DFT results

r2SCAN meta-GGA predicts that Ca6CoNiMn2O12 (R32) (remark: not the ground state) has a cell volume per atom of 11 Å3/atom.
DFT (PBEsol) gives tetragonal Ti2Au2AlTl (P-4m2) a θ_D from elastic constants of 265.2 K.
MS-PBEl gives triclinic Cu2C3S3 (P-1) (remark: doubtful: the average over energy may be far from the value at the Fermi level itself, and can even change the other way) a density of states N(E) averaged over approximately E_F ± 0.4 eV of 0.189 states/eV per atom.
HISS predicts that the (100) surface of VIr5 (Cmmm) (7.6 Å film) (remark: doubtful: it includes the strain energy of another functional's geometry) has a surface energy γ of 3.8 J m⁻².
HSE03 gives hexagonal RhCo3 (P63/mmc) (remark: doubtful: the cells may be in different spin or electronic states, so their differences needn't come from the stated change) a net spin moment of 1.7 μB/atom.
DFT (PBEsol) predicts that rhombohedral Mg4PdAu2 (R-3m) has a calculated band gap of 0.0 eV.
DFT-LDA gives a bismuth substitutional on platinum (site 4 of 4) in monoclinic VPt4S3Se7 (Cm) (Bi doping level: 25%) a density of states N(E) averaged over approximately E_F ± 0.4 eV of 0.512 states/eV per atom, a spin polarization near the Fermi level of 31.61 %, a net spin magnetisation per cell of 1.202 μ_B and a largest on-site spin moment of 1.247 μ_B.
mBEEF gives monoclinic Cu2HfSe3 (P21/m) (remark: doubtful) a m_h* (harmonic average over directions) of 0.790 mₑ.
SevenNet-l3i5 (machine-learned potential) gives Si substituting for Sb in CsKAgSb (P21/m) (1 in 8) (remark: doubtful: it relaxed to a cell whose proportions differ from the given one's by over 8%) a ΔE_sub of 2.0 eV.
mBEEF gives tetragonal ordered CsMg0.5Cd0.5As (P-4m2) a cell volume per atom of 32 Å3/atom.
HSE06 hybrid DFT predicts that the (110) surface of CaZr4Zn5 (P4/mmm) (9.5 Å film) has a work function φ of 3.9 eV.
DFT (PBEsol) predicts that hexagonal Sr3Cu2AgZn3 (P-62c) has a density of states N(E) averaged over approximately E_F ± 0.4 eV of 0.597 states/eV per atom and a highest phonon frequency at q = 0 for the cell used in the calculation of 165.9 cm-1.
DFT (PBEsol) predicts that orthorhombic Rh2Si(010) (Pnma) (slab thickness = 7.8 Å) has a calculated band gap of 0.0 eV.
DFT (PBEsol) predicts that tetragonal HfTaAu(100) (P4/nmm) (slab thickness = 8.6 Å) has a work function φ of 3.9 eV.
HSE06 hybrid DFT gives a (110)-oriented film of MgScAu2 (about 9 Å thick, with zinc in place of the outermost gold) a density of states N(E) averaged over approximately E_F ± 0.2 eV of 0.517 states/eV per atom.
r²SCAN+SOC predicts that a neutral vacancy on the tin sublattice (site 2 of 4) in triclinic AuCu5Sn4 (P1) (calculated in a cell of 30 atoms) has a density of states N(E) averaged over approximately E_F ± 0.4 eV of 0.336 states/eV per atom.
r²SCAN+rVV10+SOC gives a neutral Mo vacancy (site 3 of 5) in Mo12PtGe3 (Pmmm) (32-atom cell) a density of states N(E) averaged over approximately E_F ± 0.4 eV of 0.634 states/eV per atom.
HSE06 hybrid DFT gives orthorhombic Ca2PtO4(100) (Pbam) (slab thickness = 11.4 Å) an ionization potential of 5.2 eV.
MACE-MPA-0 (machine-learned potential) gives a neutral Ag interstitial in Mg3Y3AuAgCu (P3) (27-atom cell, from the pure elements) a formation energy E_f of 1.2 eV.
HSE06 hybrid DFT gives tetragonal Ta2NbO6 (P42/mnm) (remark: doubtful: it includes the strain energy of another functional's geometry) an E_form of -2.7 eV per atom.
HSE06 hybrid DFT predicts that Zn substituting for Ni in Ca4Ni (R-3m) (1 in 7) has a ΔE_sub of 0.1 eV.
HSE06 hybrid DFT gives orthorhombic CaRhBi(100) (Pnma) (slab thickness = 7.3 Å) a calculated band gap of 0.0 eV.
r2SCAN meta-GGA predicts that a neutral vacancy on the oxygen sublattice (site 1 of 2) in monoclinic Zr8CO3 (C2/m) (calculated in a cell of 36 atoms) has a density of states N(E) averaged over approximately E_F ± 0.4 eV of 0.601 states/eV per atom.
HSEsol predicts that tetragonal PdAsO4(110) (I41md) (slab thickness = 6.9 Å) (remark: doubtful: it includes the strain energy of another functional's geometry) has a surface energy γ of 0.3 J m⁻².
HSE06 hybrid DFT predicts that monoclinic Mg2AgInSe4 (Cm) has a cell volume per atom of 27 Å3/atom.
DFT (PBEsol) predicts that the (100) surface of Sr6InAl (I4/mmm) (11.4 Å film) has a calculated band gap of 0.0 eV.
r2SCAN meta-GGA predicts that a neutral Mg-on-Zn antisite in MgZn2Te3 (I-4m2) (30-atom cell) has a calculated largest gap near E_F of 2.160 eV and a calculated gap between the highest occupied and lowest unoccupied levels of 2.160 eV.
r²SCAN+D3(BJ) predicts that a 2D form of rhombohedral RaGa2Br6 (R3) (1 ML) has a m_h* (harmonic average over directions) of 7.707 mₑ.
HSE06 hybrid DFT gives half-Heusler YbPtSb(110) (slab thickness = 4.6 Å) (remark: doubtful: it includes the strain energy of another functional's geometry) a surface energy γ of 0.7 J m⁻².
HSE06 hybrid DFT predicts that a neutral vacancy on the silicon sublattice in orthorhombic TiSi (titanium monosilicide) (Cmmm) (Ti-rich environment, 32 atoms per supercell) (remark: doubtful: it includes the strain energy of another functional's geometry) has a formation energy E_f of 1.0 eV.
r²SCAN+D3(BJ) gives triclinic NbPtS2Te2 (P1) a density of states N(E) averaged over approximately E_F ± 0.4 eV of 0.521 states/eV per atom.
r²SCAN+rVV10 gives monoclinic Y2NiF8(001) (C2/m) (slab thickness = 8.6 Å) a largest on-site spin moment of 1.756 μ_B.